First-principles data

formula	symmetry	functional	remark	result
Cu2HgGeSe2Te2	Fmm2	vdW-DF3-opt2	-	density of states within about 0.2 eV of the Fermi energy 0.107 states/eV per atom
CaMgSe$_2$	R$\bar{3}$m	PBEsol	-	bulk modulus K 58 GPa
La$_4$N$_2$S$_3$	C2/c	PBEsol	-	calculated minimum direct band gap 1.717 eV
MoTi3C2Si2	Pmm2	SOGGA	-	V/N 13.1 Å3/atom
ScInN$_2$	Amm2	r2SCAN	-	calculated E$_g$ 1.17 eV
La2PdTe	R-3m	PET-OMat-S (machine-learned potential)	without LO-TO splitting	highest Γ-point phonon frequency 123 cm⁻¹
TiRu$_6$P$_4$	P$\bar{6}$m2	MS-B86bl	-	enthalpy of formation -0.62 eV/atom
RuRh4Co5	P4/mmm	r2SCAN	-	V/N 13.0 Å3/atom
Pb$_2$Hg$_2$Se$_3$Te	R3m	PBEsol+D3	-	V/N 33.6 Å3/atom
RbICl	P$\bar{1}$	r2SCAN	-	length of lattice vector a 4.625 Å; b 4.648 Å; unit-cell edge length c 11.81 Å; density 3.311 g/cm^3; average nearest-neighbor distance 3.041 Å; average distance d$_{avg}$ from Cl to the 6 nearest atoms 3.266 Å
Ba$_6$SSe$_3$Te$_2$	C2/m	r2SCAN	-	length of lattice vector a 20.82 Å; b 4.769 Å; unit-cell edge length c 9.569 Å; density 4.842 g/cm^3; average nearest-neighbor distance 3.321 Å; conventional-cell β 103.3 deg
Ga$_4$NP$_2$Sb	P3m1	r2SCAN+SOC	-	calculated E$_g$ 0.00 eV